tetragonal RhMo2V3 (P4/mmm, #123), (1 0 1) slab, 8.6 Å thick film by hybrid DFT (HSE06) => vacuum work function 3.61 eV
SrPdSb (P63/mmc), neutral B interstitial, 24-atom cell, from the pure elements by DFT (PBEsol) (remark: doubtful) => formation energy 1.29 eV